First-principles data

Formula, Symmetry, Functional, Remark, Formation energy [eV per atom], experimental value
FeCo₉Pd₂, P3m1, DFT (LDA), doubtful: it includes the strain energy of another functional's geometry, 0.1, -
Ti₁₀Zn₈InGa, I4/mmm, WC, doubtful: it includes the strain energy of another functional's geometry, -0.3, -
ordered MnTe₀.₃₇₅Se₀.₆₂₅, Cm, SOGGA, not the ground state; doubtful: it includes the strain energy of another functional's geometry, -0.1, -
PbBiSe2F, P4/nmm, MS2, doubtful: it includes the strain energy of another functional's geometry, -1.0, -
ordered PbS₀.₁₂₅Se₀.₈₇₅, P6̄m2, DFT (LDA), doubtful: it includes the strain energy of another functional's geometry, -0.4, -
Ga₂Si₄O₁₁, P1̄, vdW-DF2, doubtful: it includes the strain energy of another functional's geometry, -2.5, -
TlNa₂AgO₂, I4/mmm, DFT-r2SCAN, -, -0.9, -
Cs₂CaPb₂Te₄, C2/m, DFT (LDA), doubtful: it includes the strain energy of another functional's geometry, -0.9, -
AuAlSnSe4, I-4, RPA@r²SCAN, -, -0.5, -
Zr₂MoSi₂, P4/mbm, SG4, -, -0.9, -
Mg₅ZnS₂Te₄, Cm, DFT-PBEsol, -, -0.9, -
AgY₃As₂Te₂, P4̄m2, DFT-PBEsol, doubtful: it relaxed to a cell whose proportions differ from the given one's by over 8%, -0.9, -
NbMoAuAl5, Pmm2, PET-OMAD-S (machine-learned potential), -, -0.4, -
HgCl₂, P3̄m1, rev-vdW-DF2, -, -0.7, HgCl2 (Pnma): formation enthalpy -224.3 kJ/mol (298.15 K)
ordered SnS₀.₂₅Se₀.₇₅, Cmmm, PET-OMat-S (machine-learned potential), -, -0.4, -
RbKZrCl₆, I4̄, DFT-r2SCAN, -, -2.3, -